{"formula": "amorphous HfO2 on amorphous SiO2", "case": "O atom (bonded to 1 Si at 1.65 Å and 2 Hf at 2.14 to 2.32 Å; 2.3 Å from the defect's centre; 1.2 Å into the amorphous HfO2 from the interface) at an O vacancy (charge +2; 2.7 Å into the amorphous HfO2 from the interface) in a stack", "xc": "HSE06 ΔSCF", "remark": "atoms' shifts narrowly missed their lab check; one small model of the interface; includes a wider rearrangement of the stack", "core-level O 1s binding-energy shift (relative to the mean line inside the amorphous HfO2 without the defect) [eV]": 2.08}
{"formula": "orthorhombic Hf0.5Zr0.5O2(100) on amorphous SiO2", "case": "O atom (bonded to 1 Si at 1.67 Å, 1 Zr at 2.03 Å and 1 Hf at 2.32 Å; 2.0 Å from the defect's centre; 0.1 Å into the amorphous SiO2 from the interface) at an O vacancy (charge 0; 0.3 Å into the orthorhombic Hf0.5Zr0.5O2 from the interface) in a stack", "xc": "PBEsol ΔSCF on HSE06 geometries", "remark": "atoms' shifts narrowly missed their lab check; one small model of the interface; the alloy is an ordered stand-in; includes this model's interface dipole", "core-level O 1s binding-energy shift (relative to the mean line inside the orthorhombic Hf0.5Zr0.5O2 without the defect) [eV]": 0.40, "initial-state part of the O 1s shift (relative to the mean line inside the orthorhombic Hf0.5Zr0.5O2 without the defect) [eV]": 0.02, "final-state (screening) part of the O 1s shift (relative to the mean line inside the orthorhombic Hf0.5Zr0.5O2 without the defect) [eV]": 0.38}
{"formula": "clean, distorted cubic TaN(100) surface", "case": "O atom (bonded to Ta of the surface) of reacted O3 (split into 3 × O (on Ta)), coverage 0.65 per nm²", "xc": "RPBE ΔSCF on r2SCAN+rVV10 geometries", "remark": "not checked against measurements; the thin slab distorts; the surface is metastable, as it has a lower form; the slab is probably too thin, so it may be 0.4 eV off; other products may be lower", "core-level O 1s binding-energy shift (relative to O bonded to O in gaseous O3, after adding the adsorbate-free surface's work function) [eV]": -8.50}
{"formula": "TiN(111)/orthorhombic Hf0.5Zr0.5O2/TiN(111) stack with 5.6 additional O atoms per nm²", "case": "O atom (bonded to 2 Hf at 2.14 to 2.29 Å and 3 Ti at 2.17 to 2.47 Å; 1.5 Å outside the electrode's outer plane that the polarization points towards) in a stack", "xc": "r2SCAN ΔSCF", "remark": "atoms' shifts narrowly missed their lab check; one small model of the interface; the oxide has a head-to-head domain wall; the shift's zero is unsure by a few tenths of an eV", "core-level O 1s binding-energy shift (relative to the mean line 3 to 5.5 Å from the metal in the orthorhombic Hf0.5Zr0.5O2) [eV]": 0.00}